Calculated properties

[HSE06 (partly with r2SCAN force constants) + T-matrix and Boltzmann transport] 3C-carborundum [F-43m], molybdenum substituting for silicon, charge state 0, 2 unpaired spins, defect concentration 1e20 cm⁻³ (remark: the same calculation in r2SCAN missed its lab check; leaves out scattering by the defect's spin or reorientation; from a small supercell, whose images affect the defect strongly): mean phonon-defect scattering rate τ⁻¹ at a frequency of 2 THz = 0.78 ns⁻¹, mean phonon-defect scattering rate τ⁻¹ at a frequency of 3 THz = 10 ns⁻¹, mean phonon-defect scattering rate τ⁻¹ at a frequency of 4 THz = 340 ns⁻¹, mean phonon-defect scattering rate τ⁻¹ at a frequency of 6 THz = 87 ns⁻¹, mean phonon-defect scattering rate τ⁻¹ at a frequency of 8 THz = 77 ns⁻¹, mean phonon-defect scattering rate τ⁻¹ at a frequency of 12 THz = 70 ns⁻¹